Computed values

| compound | space group | case | theory | remark | result |
|---|---|---|---|---|---|
| adsorbed C<sub>2</sub>H<sub>4</sub> on bare amorphous InGaZnO<sub>4</sub> | - | adsorbed without dissociation, 0.86/nm² | r²SCAN+rVV10 | one small patch, and a learned potential made the glass; a bond of the surface opens | surface deformation energy 3.25 eV; ΔE<sub>def</sub> of the adsorbate 3.69 eV; interaction term of the adsorption energy, with adsorbate and surface in their deformed geometries -8.30 eV; dispersion component of the adsorption energy from the nonlocal correlation functional -0.16 eV; change in zero-point vibrational energy on adsorption 0.13 eV; harmonic wavenumber of the highest-frequency adsorbate mode 3082 cm⁻¹ |
| amorphous SiO2 with 4.1 OH per nm² | - | reaction [C5H9O2]* + HfCl4 → Cl* + [C5H9O2]HfCl3 at a full inhibitor layer of pivalic acid (bound by tBuCOOH + OH* → C5H9O2* + H2O; 2.8 per nm²), 1.45 nm² cell, gas at 10 Pa | transition-state theory on HSE06-D3(BJ)//r²SCAN+rVV10 | not checked against measurements; a higher saddle may lie on the way; one patch of a glass that a learned potential made; the slab has a lower form; with estimated vibrations | log10 of the rate constant from the adsorbed state in s⁻¹ at 250 °C 1.1 |
| monoclinic hafnium dioxide | P2<sub>1</sub>/c, No. 14 | Zr replacing Hf (ZrHf), total magnetic moment 0 μB for q = 0 and 1 μB for q = -1 | r2SCAN | one charge would lose its carrier to a band; from an extrapolated curve; such barriers missed their lab check, and real ones can be far lower | classical activation energy for electron capture at charge 0, from the CC diagram 0.19 eV; non-radiative electron-capture barrier by Marcus theory, starting from charge state 0 0.20 eV |
| paratellurite (tellurium(IV) oxide) | - | Na replacing Te (NaTe) | DD-RSH-CAM | - | maximum stable charge state 1 e; lowest stable charge state -3 e |
| the gas-phase reaction ZrCl3(NHEt) → ZrHCl3 + HN=CHMe | - | - | r²SCAN-D4//PBE0-D3(BJ) | not checked against measurements; the saddle lies below the separated products | one-step activation enthalpy at 298 K 157.9 kJ/mol |
| aqueous [Fe(CN)3(H2O)3]⁻ | - | octahedral, quintet, ligand bound by 3 C; ligand, in any protonation state: cyanide | ωB97M-V/SMD//B3LYP-D4 with no outer waters | a species may have a lower form | IAO partial charge of Fe 1.30 e; avg. IAO charge on a bound CN ligand -0.84 e; mean IAO fragment charge per aquo ligand 0.07 e; q<sub>IAO</sub>(most positive H) 0.427 e; spin population on Fe 3.75 |
| polar orthorhombic (Pca21) ZrO2 with Ca on 3.12% of the cation sites and compensating vacancies on 1.56% of the O sites | - | (001) film at 0% biaxial strain, one quasi-random Zr31CaO63 cell | r²SCAN+rVV10 | - | average Bader charge of Ca 1.58 e; average Bader charge of Zr 2.69 e; average Bader charge of O -1.35 e |
| TiN(111) capped by 1 ML O in the next-layer N positions, with one in three O bearing H | - | reaction Mo(CO)6 → Mo(CO)5* + CO, in-plane cell area 0.93 nm², pressure of the gas 10 Pa | transition-state theory on optB88-vdW//r²SCAN+rVV10 | r2SCAN+rVV10 missed its lab check on sticking probabilities; the saddle may be that of another motion | base-10 logarithm of the per-site net rate in s⁻¹ at 150 °C, assuming no competing reactions -8.4; base-10 logarithm of the per-site net rate in s⁻¹ at 250 °C, assuming no competing reactions -6.8; base-10 logarithm of the per-site net rate in s⁻¹ at 350 °C, assuming no competing reactions -5.6; base-10 logarithm of the per-site net rate in s⁻¹ at 450 °C, assuming no competing reactions -4.8 |
| the gas-phase dissociative electron attachment e⁻ + CH3I → CH2I + H⁻ | - | - | B2GP-PLYP-D3(BJ)//ωB97X-D3(BJ) | not checked against measurements | thermodynamic threshold (T = 0 K) 3.70 eV |
| a-HfO<sub>2</sub>/a-InGaZnO<sub>4</sub> interface with a nearby oxygen vacancy | - | a-InGaZnO<sub>4</sub> side, 4.1 Å from interface 2, local coordination 1 Ga + 3 In, Fermi level at the valence band maximum of a-InGaZnO<sub>4</sub>, O<sub>2</sub> molecule reference | r2SCAN | one site in one model; the defect moves or rebonds away from this site; a nearby site is lower; a lower state of another sort isn't counted; a lower structure may be missing; not checked against measurements | E<sub>form</sub>(q = +2) 0.48 eV |
| gas-phase reaction Al(OMe)3 → AlH(OMe)2 + HCHO | - | - | transition-state theory on CCSD(T)//PBE0-D3(BJ) | not checked against measurements; the saddle lies below the separated products | log10(k∞/s⁻¹) at 200 °C -8.8; log10(k∞/s⁻¹) at 300 °C -4.9; log10(k∞/s⁻¹) at 400 °C -2.1 |
| bare Ru(0001) surface | - | ordered monolayer of the amine C6H7N (R-NH2 → RNH2*, R = phenyl) | BEEF-vdW on rev-vdW-DF2 geometries | this kind of calculation missed its lab check; at one density or more, not every molecule is bonded to the surface | grafting density giving the lowest per-molecule energy (of 3.17, 3.97 and 4.54) 3.17 molecules/nm² |